compound	symmetry	case	functional	remark	result
clean (110) surface of InAs	-	C atom (in C6H14N; bonded to H, N and 2 C; one of 2 alike) of the adsorbed product of the step SiH3(NiPr2) → SiH3* + NiPr2*, at a coverage of 0.64/nm²	HSE06 ΔSCF on r²SCAN+rVV10 geometries	its lab check passed, but had no case like this; the product may have lower forms	C 1s BE (vs. E_vac of the adsorbate-free surface, one-point calibration to experiment) 289.68 eV
B20 ruthenium monosilicide	-	interstitial Pt (Pt_{i}), best-case growth conditions for incorporation, μ_Pt = -0.5 eV with the elemental standard state as zero	r²SCAN with HSE06 band edges	an unsure finite-size correction; a lower state may be missing; the defect may not keep this charge in a larger cell; not checked against measurements	formation energy at the VBM for charge state +4 5.97 eV; formation energy at the VBM for charge state +3 5.53 eV
α-quartz SiO2(10-10) with 7.6 vicinal silanols per nm²	-	band of the bend of OH bonded to Hf and Si (the lower in wavenumber of 2 such; one mode per cell) at the reacting site after the step O-H* + HfCl4 → O-HfCl3* + HCl, 1.3 nm² cell	PBEsol	not checked against measurements; the product may have lower forms	infrared intensity I_⊥ (per cell, field perpendicular to the surface plane) 18 km/mol
Ga3AlP4	P-43m	Pt at the Al position (Pt_{Al}), atomically ordered alloy	HSE06	a lower state may be missing; a charge may not be stable	ZPL energy for electron capture by the 0 charge state 1.38 eV; Franck–Condon shift for electron capture at charge 0 0.21 eV; mean phonon energy of the q → q − 1 electron-capture transition with q = 0 30 meV; lower bound to the Huang-Rhys S factor for electron capture at a centre in charge state 0 7.1; classical barrier for nonradiative electron capture in the 0 charge state 1.62 eV; emission peak energy for radiative electron capture in charge state 0 1.17 eV
gaseous InCl2(hmds)	-	name: (bis(trimethylsilyl)amido)dichloroindium	ωB97M-V//ωB97X-D3(BJ)	-	energy of the optimised cation relative to the vertically ionised molecule -0.59 eV; ΔE for anion relaxation from the neutral equilibrium structure -1.75 eV
H at an interstitial site in amorphous In-Ga oxide (In:Ga = 2:1 at. ratio)	-	180-atom cell, configuration 7, Fermi energy at the conduction band edge, ½H2 reference	HSE06 (relaxed in HSE06)	a learned potential made the glass; not checked against measurements	formation energy of a hydroxyl with two nearby trapped electrons at the most stable site in charge state -1 0.55 eV
In-Zn-O in the amorphous phase (In:Zn at. ratio 1:5)	-	Zn atom (bonded to 4 O at 1.92 to 2.05 Å), undefected host, quenched structure no. 5	HSE06 on r²SCAN geometries	such values missed their lab check; a learned potential made the glass	C_Q(⁶⁷Zn) 17.2 MHz
PtCl2(CO)2/Si3H8 thermal ALD process for PtSi on Si-terminated PtSi(011) (b < a < c)	-	doses: 10 Pa for 2 s then 100 Pa for 10 s, with 5 s purges	a mean-field microkinetic model on RPBE//rev-vdW-DF2 (worse than guessing on published processes)	this model missed its lab check; growth from the precursor alone may be false; the model has no sink for the precursor's carbon, so any that stays limits growth; some by-products' volatility is assumed; saturation is unsure, as dense layers rebuild the surface; no growth of PtSi; that may be false, as this functional puts deposition too far uphill	net Pt growth per cycle at 100 °C 0.00 atoms/nm²; net Si growth per cycle at 100 °C -0.0084 atoms/nm²
gaseous Rh(NH3)	-	name: amminerhodium	r²SCAN-D4//ωB97X-D3(BJ)	not checked against measurements	adiabatic EA (anion relaxes to weakly associated fragments) 0.48 eV; vertical photodetachment energy of the anion (loosely associated fragments) 1.16 eV
isolated neutral La–Pb atom pair	-	head-on approach along the lowest potential curve found, at the stated c.m. energy	scalar-relativistic ωB97M-V	not checked against measurements	internuclear separation at closest approach for E = 300 eV 1.056 Å; internuclear separation at closest approach for E = 1000 eV 0.792 Å; internuclear separation at closest approach for E = 3000 eV 0.582 Å
perovskite SrTiO3 with 6 Ba for Sr and 6 Hf for Ti in 8 formula units	-	one quasi-random cell, stress-free, space group Cm	r²SCAN+rVV10	not checked against measurements	Ba-site ECoN 11.5; maximum barium offset with respect to its site in the ideal structure 0.09 Å; mean bond distance around Hf 2.074 Å; smallest nearest-neighbor distance around Hf 2.037 Å; Hf-site ECoN 6; maximum hafnium offset with respect to its site in the ideal structure 0.04 Å
AlH2(N,N′-dimethylacetamidinate) adsorbed on Al/Ni-terminated NiAl(110)	-	Me-amd: N,N'-dimethylacetamidinate	RPBE//rev-vdW-DF2	the same calculation in rev-vdW-DF2 missed its lab check on binding energies	harmonic free energy of adsorption at 10 Pa and 200 °C -0.01 eV; harmonic free energy of adsorption at 10 Pa and 300 °C 0.26 eV
gas-phase protolysis Pt(CH3O)(MeCp)(CH3)2 + CH3OH → Pt(CH3O)2(MeCp)(CH3) + CH4	-	-	r²SCAN-D4//ωB97X-D3(BJ)	the same calculation in ωB97M-V missed its lab check on activation energies; part of the path wasn't followed, so the barrier may be higher	enthalpy of activation at 298 K (singlet pathway, from separated reactants) 128.7 kJ/mol
nickel	Fm-3m	[010] step on the (100) surface, no reconstruction, monolayer-high, from the (301) vicinal surface with 5.2 Å wide terraces	PBEsol	-	reduction in step energy per period due to relaxation 53 meV; number of missing neighbors within 2.94 Å per step period, in excess of those of the terraces 2; periodicity L along the step direction 3.46 Å; height difference between adjacent terraces 1.73 Å
amorphous Al2O3 with 7.2 OH per nm²	-	C atom (in a molecule with no bond to the surface; bonded to H, N and 2 C; one of 2 alike) of intact adsorbed SiH3(NiPr2), coverage 0.90 per nm²	HSE06 ΔSCF on r²SCAN+rVV10 geometries	not checked against measurements; one small patch, and a learned potential made the glass; the surface is metastable, as it has a lower form	core-level C 1s binding-energy shift (relative to C bonded to H, N and 2 C in gaseous SiH3(NiPr2)) -0.43 eV
the reaction Mo(NH3)I4* → Mo(NH3)I3* + I* on Mo/N-terminated β-Mo2N(001)	-	-	harmonic transition-state theory on optB88-vdW//rev-vdW-DF2	the same calculation in rev-vdW-DF2 missed its lab check on barriers; close to its periodic image, so may depend on the cell's size; no saddle, as the path falls straight to the products; a reactant or product has no intact minimum; further bonds break past the saddle	log10 of the reverse reaction rate per site in s⁻¹ at unit coverages and 300 °C 11.9
aqueous oxidation of the Si-H bond of Si(OSiH3)2(SiH3)-H (a cluster model of silicon's native oxide) by peracetic acid with HF	-	+3 explicit H2O, [preassociated etchant] = 1 M, stepwise oxidation	LC-ωPBE-D3(BJ)/SMD//B3LYP-D4	this method missed its lab check	ΔG_RC relative to isolated reactants (T = 25 °C) 23.3 kJ/mol; relative Gibbs energy of TS1 (Si-O bond forming and H transfer, 25 °C, separated reactants taken as zero) 67.4 kJ/mol; Gibbs free energy of the intermediate (adduct) relative to the separated reactants at 25 °C 66.2 kJ/mol; Gibbs energy of the second transition state relative to the separated reactants, H–O forms, Si–H breaks, O–O breaks and 2 H transfers, 25 °C 116.6 kJ/mol; Gibbs free energy of the product complex relative to the separated reactants at 25 °C -442.8 kJ/mol
adlayer of Cp on Mo/Si-terminated tetragonal MoSi2(110)	-	in-plane cell area 1.61 nm²	rev-vdW-DF2	-	surface work function at 2.5 adsorbates/nm² 3.80 eV; average Bader charge per adsorbate at a coverage of 2.5 nm⁻² -0.74 e; surface work function at 3.1 adsorbates/nm² 4.05 eV; average Bader charge per adsorbate at a coverage of 3.1 nm⁻² -0.77 e; surface work function at 3.7 adsorbates/nm² 4.29 eV; average Bader charge per adsorbate at a coverage of 3.7 nm⁻² -0.86 e
the transition state of the gas-phase ligand exchange TaI5 + SiCl4 → TaClI4 + SiCl3I	-	singlet path	ωB97X-D3(BJ)	-	length of the Ta-I bond being cleaved 2.81 Å; breaking-bond Ta-I MBO 0.72; length of the Si-Cl bond being cleaved 2.28 Å; breaking-bond Si-Cl MBO 0.75; forming Ta–Cl bond length 2.58 Å; Ta–Cl Mayer bond order (forming bond) 0.54
Ga–N bond cleavage in Ga(OH)F(H2O)-NHGa(OH)2(H2O) (a cluster model of GaN) by F⁻ in aqueous solution	-	3 additional explicit H₂O, etchant at 1 mol L⁻¹, path starting with binding of the new group at the metal center	ωB97M-V/SMD//B3LYP-D4	this method missed its lab check; includes the metal's uptake of water; the metal may hold too few waters; forms with a further bridge, which can be much lower, were left out	ΔG_RC relative to isolated reactants (T = 25 °C) 9.2 kJ/mol; ΔG of TS1 for Ga-F bond formation at 25 °C with respect to the separate reactants 19.7 kJ/mol; free energy at 25 °C of the intermediate with the bond unbroken and a new non-aqua ligand on the metal centre, relative to the isolated reactants -8.6 kJ/mol; relative free energy of TS2 at 25 °C (Ga-N cleavage, separated reactants taken as zero) 43.3 kJ/mol; Gibbs free energy of the product complex relative to the separated reactants at 25 °C -26.0 kJ/mol
hydroxylated monoclinic HfO2(-111), with 2.3 terminal OH and 2.3 bridging OH per nm²	-	band of the symmetric Hf-O stretch of OH bonded to two Hf (mixed with the antisymmetric Hf-O stretch of O bonded to four Hf; one mode per cell) at the reacting site after the step O-HfCl3* + H2O → O-HfCl2(OH)* + HCl (earlier: HfCl4 binds at O-H and loses Cl as HCl), 1.3 nm² cell	rev-vdW-DF2	such values missed their lab check in r2SCAN+rVV10; the product may have lower forms; less sure, as it couples to atoms that were held	harmonic vibrational frequency 496 cm^-1
abstraction reaction of Al(CH3CH(CH3)O)(CH3)2 with H in the gas phase, yielding Al(CH3C(CH3)O)(CH3)2 and H2	-	-	PW6B95-D3(BJ)//ωB97X-D3(BJ)	-	reaction enthalpy ΔH_r (298 K) -55.2 kJ/mol
In-Zn-O in the amorphous phase (In:Zn at. ratio 1:3)	-	O atom (bonded to 3 In; 3.41 Å from the defect) at an O vacancy holding one H (charge -1; as H on metal; the missing O was bonded to 3 In and 1 Zn; nearest metals In at 1.6 Å, In at 2.0 Å, Zn at 2.3 Å, In at 2.7 Å and In at 3.6 Å)	HSE06 on r²SCAN geometries	such values missed their lab check; a learned potential made the glass; it may ionize in a larger cell; metals trap two of the electrons, and in HSE06 such forms are almost never as stable as charge +1	¹⁷O quadrupolar coupling constant C_Q 4.88 MHz
amorphous Ga2O3	-	O atom (bonded to 3 Ga at 1.86 to 2.02 Å), defect-free, quenched sample 8	r²SCAN	such values missed their lab check; a learned potential made the glass	¹⁷O quadrupolar coupling constant C_Q 4.91 MHz; EFG asymmetry parameter η 0.43